Computed values

formula & symmetry & system & method & remark & result \\
\hline
triclinic BaFe$_{2}$P$_{2}$O$_{8}$ & No. 2 & uniaxial strain ∥ [010]: +0.8% & PBE & doubtful: the cell's symmetry or starting geometry may have kept it from a lower structure & average volume per atom 12.8 Å^3/atom \\
4H-tin disulfide & - & - & PBE+D3(BJ) & - & elastic stiffness c33 30.18 GPa; elastic stiffness c44 11.21 GPa \\